According to SevenNet-l3i5+D3(BJ) (machine-learned potential), monoclinic AlInO3 (Cm) has a lowest zone-centre optic mode frequency (negative when imaginary) of 91.33 cm⁻¹.
According to PET-OMat-S (machine-learned potential), In3GaSb4 (P-43m) has a lowest zone-centre optic mode frequency (negative when imaginary) of 31.02 cm⁻¹.
At the DFT-LDA level, epsilon-FeSi (P213) (at 2 GPa) shows a lowest zone-centre optic mode frequency (negative when imaginary) of 216.6 cm⁻¹.
According to DFT (PBEsol), tetragonal barium metatitanate ((001) biaxial strain, ε_∥ = +1%, ε_⊥ = 0) has a lowest zone-centre optic mode frequency (negative when imaginary) of -183.3 cm⁻¹, a relative permittivity ε_r (electronic contribution, averaged over directions) of 6.196, a directionally averaged long-wavelength refractive index of 2.489 and a refractive index difference n_e − n_o of -0.161. Experimentally, unstrained BaTiO3 (P4mm) has an electronic permittivity of 5.8 (square of refractive index), a refractive index of 2.365 (at 546 nm) and a size of the birefringence of 0.097 (single crystal, at 450 nm).
According to DFT (PBEsol), orthorhombic NbScH2 (Pmmm) (under uniaxial strain of +1.6% in the [100] direction) has a lowest zone-centre optic mode frequency (negative when imaginary) of 144.2 cm⁻¹.
At the SevenNet-l3i5 (machine-learned potential) level, orthorhombic PtFe2MnB2 (Cmm2) shows a lowest zone-centre optic mode frequency (negative when imaginary) of -112.4 cm⁻¹.
At the Stillinger-Weber (force field) level, ZnHgS2 (P-4m2) (+1.5% uniaxial strain along [100]) shows a lowest zone-centre optic mode frequency (negative when imaginary) of 91.99 cm⁻¹.
At the DFT-LDA level, ZnGeN2 (P3m1) (on the lattice of ZnSiN2) shows a lowest zone-centre optic mode frequency (negative when imaginary) of 105.5 cm⁻¹.
At the PET-OMAD-S (machine-learned potential) level, CdZnSeTe (P3m1) (+2.4% uniaxial strain along [11-20], other dimensions held) shows a lowest zone-centre optic mode frequency (negative when imaginary) of 36.98 cm⁻¹.
According to DFT (r2SCAN), orthorhombic Ta2SiGe (Pmm2) has a lowest zone-centre optic mode frequency (negative when imaginary) of 126.7 cm⁻¹.
According to DFT (PBEsol), tetragonal TiZrHf2O8 (P-42m) (+0.75% (001) biaxial strain) has a lowest zone-centre optic mode frequency (negative when imaginary) of 101.2 cm⁻¹.
At the PET-OMAD-S (machine-learned potential) level, monoclinic Sn2Ge3SiN8 (Cm) (+1% (001) biaxial strain) shows a lowest zone-centre optic mode frequency (negative when imaginary) of 123.0 cm⁻¹.